Simulation summary

formula, space group, case, theory, remark, largest screened d-shell local moment in the paramagnetic phase [μ_B], instantaneous d-shell moment (maximum over sites) [μ_B]
Al6MnTa6, "R-3m, rhombohedral", "tungsten substitutional on tantalum (14-fold site), 1 in 24", PBEsol+DMFT, not the ground state, 2.451, 2.858